When copper bound at the boron site in silica of OFF topology with 3 Ge is calculated with the DFT code (rVV10), the binding of N2 is 76.2 kJ/mol, the binding of CO2 is 46.7 kJ/mol, the density is 1.87 g/cm³ and the largest sphere that passes is 5.8 Å.